DFT results

Task: estimate the PBEsol result for a neutral vacant strontium site in intermetallic BaSrZnAl (R3m) (28 atoms/cell).
Answer: electronic DOS in a window of about ±0.4 eV centered on the Fermi energy 1.008 states/eV per atom

Q: What does HSEsol+SOC give for a (100) film of NbIr2Cu (about 8 Å thick ({110} on the underlying tetragonal axes), with Ag for the outermost Cu)?
A: The calculated band gap is 0.0 eV.

Task: estimate the HISS result for intermetallic IrCo (100) (Pnma) (9.1 Å thick).
Answer: electronic DOS in a window of about ±0.2 eV centered on the Fermi energy 0.226 states/eV per atom, spin polarization around the Fermi energy -9.17 % and maximum atom-resolved spin moment 2.480 Bohr magnetons

Q: What does r2SCAN give for a neutral vacant silver site (site 2 of 2) in intermetallic MgAg6Al (P-6m2) (24 atoms/cell)?
A: The mean radial displacement of the defect's first coordination shell (positive outward) is -0.042 Å and the largest atomic shift in the host crystal is 0.088 Å.

Task: estimate the HSE06 result for a neutral O interstitial in SrAuP (I-4m2) (30-atom cell, from the pure elements) (remark: doubtful: it includes the strain energy of another functional's geometry).
Answer: E_form -2.6 eV

Task: estimate the MACE-MPA-0 (machine-learned potential) result for BeZnTe2 (beryllium zinc telluride) (Cm).
Answer: volume 26 Å³/atom

Q: What does BEEF-vdW give for GaIn7Se5S3 (Pm)?
A: The calculated direct band gap is 0.689 eV.

Task: estimate the PBEsol result for Zn3HgSTe3 (11-20) (P3m1) (4.2 Å thick).
Answer: electron affinity (EA) 3.2 eV